DFT results

| crystal | system | theory | remark | nuclear quadrupole coupling constant C_Q of ¹⁷O [MHz] |
|---|---|---|---|---|
| non-crystalline InGaZnO4 formed by cooling at 3 kelvin per picosecond | O atom (bonded to 1 In and 2 Ga; 3.95 Å from the defect) at interstitial H (charge +1; as a hydroxyl; nearest metals Ga at 2.4 Å, In at 2.6 Å, Zn at 2.7 Å, Zn at 2.7 Å and Ga at 2.9 Å) | HSE06 on r2SCAN geometries | such values missed their lab check; a learned potential made the glass | 6.13 |